Computed values

Calculations on V_O+N near the SiO2/4H-SiC polar-face interfaces (0.9 Å into the amorphous SiO2 from interface 1, the Si face (0001) of 4H-SiC against SiO2) with TASK (remark: one site in one model; one charge is only metastable; its rebonding leaves an atom further out short of a bond; the same calculation in HSE06 missed its lab check) yield a thermodynamic charge-state transition energy (+2/+1) measured from the valence band top of 4H-SiC of -0.53 eV and a thermodynamic charge-state transition energy (+1/0) measured from the valence band top of 4H-SiC of -0.72 eV.